Computed values

We ran MACE-MPA-0 (machine-learned potential) on the zirconium molybdenum nitride ZrMo2N3 (C2/m) and found that its formation energy from the elements is -0.70 eV per atom.
We ran RPBE on Cs2BaTiS4 (P-3m1) and found that its formation energy from the elements is -1.34 eV per atom.
When EuCuP (P63/mmc) is calculated with PET-OMat-S (machine-learned potential), the formation energy from the elements is -0.92 eV per atom.
When the cesium rubidium chromium fluoride Cs2RbCrF6 (Fm-3m) is calculated with PBE+U, the formation energy from the elements is -3.12 eV per atom.
We ran DFT-PBE on the tungsten arsenide WAs (P63mc) (remark: doubtful: it includes the strain energy of another functional's geometry) and found that its formation energy from the elements is 0.46 eV per atom.
When lutetium orthotantalate (Pc) is calculated with DFT-PBE, the formation energy from the elements is -3.27 eV per atom.
We ran SevenNet-0 (machine-learned potential) on Sn2Zn3As2O2 (I4/mmm) and found that its formation energy from the elements is -0.51 eV per atom.
We ran SCAN on CoPt4Pd3Si8 (Pm) (remark: doubtful: it includes the strain energy of another functional's geometry) and found that its formation energy from the elements is -0.68 eV per atom.